At the ωB97M-V//ωB97X-D3(BJ) level, the gas-phase dissociation La(NEtMe)2(OH)⁻ → La(NEtMe)(OH)⁻ + NEtMe (remark: not checked against measurements) shows a ΔE_diss(0 K) of 3.08 eV.

At the ωB97M-V//ωB97X-D3(BJ) level, the gas-phase dissociation IrCp(vtms)⁺ → IrCp + SiMe3(vinyl)⁺ (vtms: vinyltrimethylsilane) (remark: not checked against measurements) shows a ΔE_diss(0 K) of 6.20 eV.

At the ωB97M-V//ωB97X-D3(BJ) level, the gas-phase dissociation Ti(OMe)3(OSiMe3)⁻ → Ti(OMe)2(OSiMe3) + OCH3⁻ (remark: not checked against measurements) shows a ΔE_diss(0 K) of 3.08 eV.

At the ωB97M-V//ωB97X-D3(BJ) level, the gas-phase dissociation SbCl2(OiPr)⁻ → SbCl(OiPr) + Cl⁻ (remark: not checked against measurements) shows a ΔE_diss(0 K) of 1.46 eV.

At the ωB97M-V//ωB97X-D3(BJ) level, the gas-phase dissociation Mg(NHMe)(NEtMe)⁻ → Mg(NEtMe) + NHMe⁻ (remark: not checked against measurements) shows a ΔE_diss(0 K) of 3.03 eV.

At the ωB97M-V//ωB97X-D3(BJ) level, the gas-phase dissociation TiCl3(Me-amd)⁻ → TiCl2(Me-amd)⁻ + Cl (Me-amd: N,N'-dimethylacetamidinato) (remark: not checked against measurements; far from the other functionals) shows a ΔE_diss(0 K) of 4.67 eV.

According to ωB97M-V//ωB97X-D3(BJ), the gas-phase dissociation Fe(chd)(CO)3⁺ → Fe(chd)(CO)2 + CO⁺ (chd: 1,3-cyclohexadiene) (remark: not checked against measurements; the double hybrid and the other functionals disagree; a ground state's spin is unsure) has a ΔE_diss(0 K) of 8.88 eV.

According to ωB97M-V//ωB97X-D3(BJ), the gas-phase dissociation WCl5(OSiMe3)⁺ → WCl4(OSiMe3) + Cl⁺ (remark: not checked against measurements; the ion is at best metastable) has a ΔE_diss(0 K) of 5.53 eV.

At the ωB97M-V//ωB97X-D3(BJ) level, the gas-phase dissociation ZrCl3(NiPr2)⁺ → ZrCl3⁺ + NiPr2 (remark: not checked against measurements) shows a ΔE_diss(0 K) of 3.57 eV.

According to ωB97M-V//ωB97X-D3(BJ), the gas-phase fragmentation of SbH2(NiPr2)⁺ to H⁺ and neutral SbH(NiPr2) (remark: not checked against measurements; the ion is at best metastable) has a ΔE_diss(0 K) of 8.84 eV.

According to ωB97M-V//ωB97X-D3(BJ), the gas-phase dissociation Mg(SiMe3)Cl⁻ → Mg(SiMe3) + Cl⁻ (remark: not checked against measurements) has a ΔE_diss(0 K) of 1.90 eV.

According to ωB97M-V//ωB97X-D3(BJ), the gas-phase dissociation Hf(CF3)(NMe2)3⁻ → Hf(CF3)(NMe2)2⁻ + NMe2 (remark: not checked against measurements; the ion is at best metastable; a dipole-bound anion wouldn't show in this basis) has a ΔE_diss(0 K) of 3.68 eV.

According to ωB97M-V//ωB97X-D3(BJ), the gas-phase dissociation Co(vtms)(CO)(NO)⁺ (rearranged) → Co(CO)(NO)⁺ + SiMe3(vinyl) (vtms: vinyltrimethylsilane) (remark: not checked against measurements; spin-contaminated) has a ΔE_diss(0 K) of 1.89 eV.

According to ωB97M-V//ωB97X-D3(BJ), the gas-phase dissociation Sc(SMe)3⁺ (rearranged) → Sc(SMe)2⁺ + SMe (remark: not checked against measurements) has a ΔE_diss(0 K) of 1.69 eV.

At the ωB97M-V//ωB97X-D3(BJ) level, the gas-phase dissociation Sc(iPr)Cl2⁻ (rearranged) → ScCl2 + iPr⁻ (remark: not checked against measurements; unsure, as CCSD(T) disagrees) shows a ΔE_diss(0 K) of 4.14 eV.

According to ωB97M-V//ωB97X-D3(BJ), the gas-phase dissociation In(allyl)Me2⁻ → In(allyl)Me + CH3⁻ (remark: not checked against measurements) has a ΔE_diss(0 K) of 3.10 eV.